Simulation summary

With r2SCAN meta-GGA, we obtain for the 121Sb Mössbauer spectrum of monoclinic Pd5Sb2 in C2/m, monoclinic a mean isomer shift against InSb of 1.49 mm/s.